Simulation summary

manganese aluminum (Pm-3m), Cr incorporated on the Al sublattice (CrAl), 1 out of 16 | r2SCAN (remark: doubtful) | mean density of states in a window of roughly ±0.4 eV centred on E$_{F}$ 0.555 states/eV per atom | spin polarisation of the electronic states near the Fermi level -38.28 % | total spin magnetic moment of the cell 48.79 Bohr magnetons | largest single-site spin moment (m$_{max}$) 3.413 Bohr magnetons
C$_{5}$Hf$_{6}$ (R-3m) | HISS | mean density of states in a window of roughly ±0.4 eV centred on E$_{F}$ 0.352 states/eV per atom